interstitial oxygen near the interface between amorphous HfO2 and the underlying amorphous InGa3Zn2O8, interface 2, depth 4.1 Å into a-HfO2, CN(Hf) = 2 and CN(O) = 1 for charge 0, CN(Hf) = 5 for charge -2
functional: HISS
remark: one site in one model; a metastable level in HSE06; not converged with the cell's size; its depth differs with its charge; the same calculation in HSE06 missed its lab check
transition level above valence band of amorphous InGa3Zn2O8 (-1/-2): 1.99 eV